Simulation summary

formula & space group & case & functional & remark & result \\
\hline
YSi & Cmcm & 0.2 at.% excess Si & r2SCAN + transition-state theory with r2SCAN vibrations & this method missed its lab check on diffusion in compounds; a lower path may exist & activation energy for net-transport (not tracer) diffusion of Y along the b axis at 300 °C 2.11 eV; log10 of the mass-transport (non-tracer) diffusion coefficient of Y along the b axis in cm²/s at 100 °C -33.2; log10 of the mass-transport (non-tracer) diffusion coefficient of Y along the b axis in cm²/s at 300 °C -23.3; log10 of the mass-transport (non-tracer) diffusion coefficient of Y along the b axis in cm²/s at 400 °C -20.5; frequency factor D$_0$ of the yttrium net-transport diffusivity (not the tracer value), b-axis direction 2e-05 cm²/s; activation volume ΔV* of the net-transport diffusion coefficient of Y along b (not the tracer coefficient) 1.18 atomic volumes \\
Al3Y & P63/mmc & 0.2 at.% excess Al & PBEsol + transition-state theory with r2SCAN vibrations & the same calculation in r2SCAN missed its lab check on diffusion in compounds; a lower path may exist & activation energy for net-transport (non-tracer) diffusion of Y along the c axis at 300 °C 3.47 eV; log10 of the mass-transport (non-tracer) diffusion coefficient of Y along the c axis in cm²/s at 100 °C -49.0; log10 of the mass-transport (non-tracer) diffusion coefficient of Y along the c axis in cm²/s at 300 °C -32.6; log10 of the mass-transport (non-tracer) diffusion coefficient of Y along the c axis in cm²/s at 400 °C -28.1 \\